[r²SCAN] cadmium telluride (F-43m, No. 216), under equibiaxial tensile strain in the (100) plane, relaxed along the normal (remark: not checked against measurements; in r2SCAN an instability sets in before the peak): ideal-strength-to-biaxial-modulus ratio = 0.195